crystal, space group, system, theory, remark, result
V_Ga near the HfO2/(110)-oriented GaAs interface, -, "5.0 Å into the GaAs from interface 2, the lower (110) face of GaAs against HfO2, at a site bonded to 4 As, Fermi level at the VBM of GaAs, against α-Ga", HSE, one site in one model; a hybrid's energy for a metal is a doubtful reference; not checked against measurements, formation energy (q = -2) 4.56 eV; formation energy (q = -3) 5.27 eV
hydroxylated m-HfO2(-111) (2.3 terminal OH and 2.3 μ-OH per nm²), -, "band of the rock of CH2 bonded to Al and C (mixed with the Al-O stretch of OH bonded to Al and Hf; bend of OH bonded to Al and Hf; the higher in wavenumber of 2 such; one mode per cell) at the reacting site after the step O-H* + AlEt3 → O-AlEt2* + C2H6, 1.3 nm² cell", GGA-PBEsol, such values missed their lab check in r2SCAN+rVV10; the product may have lower forms, harmonic frequency 622 cm⁻¹
wurtzite AlN, "P63mc, No. 186", "B_Al-Si_Al, charge 0, spin 1/2, about C1 symmetry, nucleus: Al with 4 N at 1.89 to 1.92 Å, 3.11 Å from the atom with the most spin", PBEsol on HSE06 geometries, -, ²⁷Al quadrupolar coupling constant 1.95 MHz; atomic spin population (Voronoi partitioning) 0.015 electrons
Fe(CO)2(PF3)⁺ + CO + 2e⁻ channel in electron ionization of gas-phase Fe(CO)3(PF3), -, -, ωB97M-V//ωB97X-D3(BJ), not checked against measurements; far from the other functionals; a ground state's spin is unsure, thermochemical onset at 0 K 8.01 eV
amorphous GaZnO_x (Ga/Zn = 5/1), -, "O atom (bonded to 3 Ga; 3.18 Å from the defect) at interstitial H (charge +1; as a hydroxyl; nearest metals Ga at 2.4 Å, Ga at 2.5 Å, Ga at 2.9 Å, Ga at 3.1 Å and Zn at 3.3 Å)", LAK on r2SCAN geometries, such values missed their lab check; a learned potential made the glass, C_Q (e²qQ/h) of ¹⁷O 4.27 MHz
amorphous InGaO_x (In/Ga = 2/1), -, "In atom (with a share of the trapped electrons; neighbours O at 2.19, 2.22, 2.26, 2.29 and 2.64 Å; nearest metal Ga at 2.66 Å; 1.75 Å from the defect) at an O vacancy (charge 0; the missing O was bonded to 1 In and 2 Ga; nearest metals In at 1.8 Å, Ga at 1.8 Å, Ga at 2.7 Å, Ga at 3.0 Å and In at 3.6 Å)", LAK ΔSCF on r2SCAN geometries, not checked against measurements; a learned potential made the glass; the structure isn't a minimum in HSE06; it may ionize in a larger cell, In 3d core-level shift (CLS) from the mean In binding energy in the pristine film -0.50 eV
ALD surface step Mo(CH2CHCHCH2)3* + O* → Mo(CH2CHCHCH2)2(CH2CHCCH2)* + OH* on Mo(110) with 9.1 nm⁻² of preadsorbed O, -, 1.75 nm² cell, rev-vdW-DF2, this method missed its lab check on clean surfaces' barriers; the clean surface's cell may differ in width, difference in gas-referenced transition-state energy between the covered and clean surfaces (covered − clean) 3.55 eV
"initially bare Si(100), with buckled dimers (p(2×2)), after adsorbing 3.4 S per nm²", -, 1.18 nm² cell, r2SCAN+rVV10, "a rebuilt layer, which a real surface needn't reach; from a provisional projection", "initial mean ICOHP of intact Si–Si backbonds, surface Si later bonded to 2 added S -5.46 eV; mean ICOHP per intact Si–Si back bond in the modified surface, surface Si carrying 2 added S -5.57 eV"